B6 Nb2 V1 [R-3m, rhombohedral] by r²SCAN => calculated band gap 0.00 eV
(11-20) Au2 Bi1 Cu2 Sn3 surface [P3m1, trigonal], 4.3 Å film by HSE06 (remark: doubtful) => density of states within about 0.2 eV of the Fermi level 0.354 states/eV per atom
F6 Ge1 K2 Mn1 [R-3, rhombohedral], substitutional In impurity at the Ge site, 1 in 4 by r2SCAN+rVV10 (remark: doubtful: it includes the strain energy of another functional's geometry) => substitution energy -0.59 eV
N2 Pb1 Ti4 Zn1 [P-6m2, hexagonal], substitutional In impurity at the Ti site (site 2 of 2), 1 in 16 by HSE06 (remark: doubtful: it includes the strain energy of another functional's geometry) => substitution energy 4.35 eV
Sb1 Sr1 Y1 [I4/mmm, tetragonal] by GAM => bulk modulus 34 GPa
Ge4 Ni1 Ru3 Sr2 [C222, orthorhombic] by r²SCAN (remark: doubtful: the cell and its end members may not have kept one structure) => energy of mixing from SrRu2Ge2 and SrNi2Ge2 in the I4/mmm structure -8.974 meV/atom
(110) Ag1 O8 Pd4 surface [C2/m, monoclinic], 15.6 Å film by r2SCAN+rVV10 => density of states within about 0.2 eV of the Fermi level 0.417 states/eV per atom
Mo2 Re1 Ti5 [Pmm2, orthorhombic] by PET-OMAD-S (machine-learned potential) => energy of formation -0.13 eV per atom
Sr2Pt2Al3 [C2/m], (001) surface, 19.4 Å film by BEEF-vdW => work function 3.47 eV
Rh1 Si2 Y2 [P4/mbm, tetragonal] by BLYP (remark: doubtful: it includes the strain energy of another functional's geometry) => energy of formation -0.83 eV per atom
Ag2 Mg1 Mn1 O4 [P2/m, monoclinic], neutral antisite Ag on the Mn sublattice, 32-atom cell by r²SCAN => calculated widest gap near the Fermi level 0.464 eV, calculated gap between filled and empty levels 0.000 eV
C2 Ge5 Si6 Sn1 [R3m, rhombohedral], substitutional Pb impurity at the Si site (site 5 of 6), 1 in 18 by PET-OMat-S (machine-learned potential) => substitution energy 1.46 eV
MgFe4Rh5 [P4/mmm], (110) surface, 8.4 Å film by PBEsol => mean distance to the nearest neighbour 2.515 Å, distance between the film's outermost nuclei 6.842 Å, shortest distance between two atoms 2.423 Å
ZrIBr [Cm] by PET-OMat-S+D3(BJ) (machine-learned potential) => bulk modulus 28 GPa
Au1 Ca1 Ge1 Y1 [F-43m, cubic] by LDA => calculated band gap 0.00 eV
MnNiCu2 [I4/mmm] by PBEsol => lattice constant a 3.510 Å, lattice constant c 7.428 Å, density 8.736 g/cm³, mean distance to the nearest neighbour 2.482 Å, shortest distance between two atoms 2.482 Å